1. amorphous HfO2 with 6.7 F per nm², C atom (bonded to H and 2 C; one of 5 alike) of intact adsorbed aniline, coverage 0.84 per nm²: r²SCAN ΔSCF on r²SCAN+rVV10 geometries (remark: its lab check passed, but had no case like this; one small patch, and a learned potential made the glass; the surface is metastable, as it has a lower form) C 1s core-level binding energy (CLBE, from the surface's pre-adsorption vacuum level, aligned to one measured peak) 290.74 eV